DFT results

With rev-vdW-DF2, we obtain for the transition state for diffusion of O into the Ni/Si-terminated NiSi(010) surface (axes b < a < c, 1.7 O atoms/nm², between its most stable site on the surface and that up to 2.15 Å deep) (remark: a whole plane shifted sideways, so it may depend on the slab's size; rough, as the saddle is mainly a motion of other atoms) a wavenumber ν̃ of the lower of two localised O modes across the path in a static lattice of 315 cm⁻¹ and an O local vibrational mode (LVM) frequency, higher of two normal to the migration path, host frozen of 595 cm⁻¹.
Calculations on the transition state for diffusion of O into the Mo/Si-terminated tetragonal MoSi2(110) surface (O coverage 1.9 atoms/nm², between the most stable surface site and the most stable subsurface site up to 2.15 Å deep) with rev-vdW-DF2 yield a wavenumber ν̃ of the lower of two localised O modes across the path in a static lattice of 233 cm⁻¹ and an O local vibrational mode (LVM) frequency, higher of two normal to the migration path, host frozen of 482 cm⁻¹.